Computed values

Compound & System & Functional & Quadrupole coupling eQVzz/h of ⁶⁹Ga [MHz] & Net spin on the atom (in its Voronoi cell) [electrons] \\
\hline
alpha-GaN & complex formed by P incorporated on the N sublattice and Mn incorporated on the Ga sublattice (PN–MnGa), charge 0, spin 2, about C3v symmetry, nucleus: Ga with 3 N at 1.93 to 1.94 Å and 1 P at 2.24 Å, 3.74 Å from the atom with the most spin, mean of 3 alike & PBEsol on HSE06 geometries & -6.24 & 0.013 \\
β-Ga2O3 & complex formed by Mg incorporated on the Ga sublattice and Mg incorporated on the Ga sublattice (MgGa–MgGa), charge +1, spin 3/2, on the Ga site with 6 O at a mean 2.00 Å and the Ga site with 6 O at a mean 2.00 Å, about C1 symmetry, nucleus: Ga with 4 O at 1.81 to 1.91 Å, 3.63 Å from the atom with the most spin & PBEsol on HSE06 geometries & 24.0 & -0.003 \\